Calculated properties

Formula	Case	Method	Remark	Result
amorphous In-Ga-O with In:Ga = 1:2	Ga atom (bonded to 4 O; 2.69 Å from the defect) at interstitial H (charge -1; as H on metal; nearest metals In at 1.8 Å, In at 2.0 Å, Ga at 2.7 Å, Ga at 2.9 Å and Ga at 3.0 Å)	HSE06 on r2SCAN geometries	such values missed their lab check; a learned potential made the glass; usually not the lowest form at this charge	⁷¹Ga NMR quadrupolar coupling parameter C_Q -16.5 MHz
amorphous Ga-Zn-O with Ga:Zn = 5:1	Ga atom (bonded to 4 O at 1.82 to 1.88 Å), pristine, quenched model 4	HSE06 on r2SCAN geometries	such values missed their lab check; a learned potential made the glass	⁷¹Ga NMR quadrupolar coupling parameter C_Q 14.5 MHz
amorphous In-Ga-O with In:Ga = 1:5	Ga atom (neighbours O at 1.87, 1.88, 1.89 and 2.05 Å; H at 1.74 Å; nearest metal In at 3.02 Å; 1.74 Å from the defect) at an O vacancy holding two H (charge 0; as two H on metals; the missing O was bonded to 1 In and 2 Ga; nearest metals Ga at 2.0 Å, In at 2.0 Å, Ga at 2.4 Å, Ga at 3.0 Å and Ga at 3.2 Å)	LAK on r2SCAN geometries	such values missed their lab check; a learned potential made the glass	⁷¹Ga NMR quadrupolar coupling parameter C_Q 17.5 MHz; η (EFG) 0.43
amorphous Ga2O3	Ga atom (bonded to 5 O; 2.43 Å from the defect) at interstitial H (charge -1; as a hydroxyl; nearest metals Ga at 2.4 Å, Ga at 2.5 Å, Ga at 2.7 Å, Ga at 2.9 Å and Ga at 3.2 Å)	r2SCAN	such values missed their lab check; a learned potential made the glass; metals trap two of the electrons; includes a lasting rearrangement of the glass	⁷¹Ga NMR quadrupolar coupling parameter C_Q 8.5 MHz; η (EFG) 0.16
amorphous Ga-Zn-O with Ga:Zn = 1:1	Ga atom (bonded to 4 O; 2.81 Å from the defect) at interstitial H (charge -1; as H on metal; nearest metals Zn at 1.6 Å, Zn at 1.7 Å, Ga at 2.8 Å, Ga at 3.3 Å and Zn at 3.4 Å)	r2SCAN	such values missed their lab check; a learned potential made the glass; usually not the lowest form at this charge; includes a lasting rearrangement of the glass	⁷¹Ga NMR quadrupolar coupling parameter C_Q -10.9 MHz; η (EFG) 0.37
a-InGaZnO (In:Ga:Zn = 3:2:1)	Ga atom (bonded to 5 O; 3.89 Å from the defect) at an O vacancy holding one H (charge -1; as H on metal; the missing O was bonded to 1 In, 1 Ga and 1 Zn; nearest metals In at 1.9 Å, Ga at 2.0 Å, Zn at 2.4 Å, In at 2.5 Å and Ga at 3.0 Å)	HSE06 on r2SCAN geometries	such values missed their lab check; a learned potential made the glass; it may ionize in a larger cell; metals trap two of the electrons, and in HSE06 such forms are almost never as stable as charge +1; includes a lasting rearrangement of the glass	⁷¹Ga NMR quadrupolar coupling parameter C_Q -22.8 MHz
amorphous Ga-Zn-O with Ga:Zn = 1:2	Ga atom (bonded to 4 O; 3.52 Å from the defect) at an O vacancy (charge +2; the missing O was bonded to 1 Ga and 3 Zn; nearest metals Zn at 2.3 Å, Zn at 2.4 Å, Zn at 2.7 Å, Ga at 3.0 Å and Ga at 3.5 Å)	LAK on r2SCAN geometries	such values missed their lab check; a learned potential made the glass	⁷¹Ga NMR quadrupolar coupling parameter C_Q 18.2 MHz
amorphous Ga-Zn oxide (Ga:Zn = 2:1)	Ga atom (bonded to 4 O; 2.94 Å from the defect) at an O vacancy holding one H (charge +1; as H on metal; the missing O was bonded to 3 Ga; nearest metals Ga at 1.8 Å, Ga at 1.9 Å, Ga at 2.9 Å, Ga at 3.5 Å and Zn at 3.5 Å)	r2SCAN	such values missed their lab check; a learned potential made the glass	⁷¹Ga NMR quadrupolar coupling parameter C_Q 26.3 MHz; η (EFG) 0.51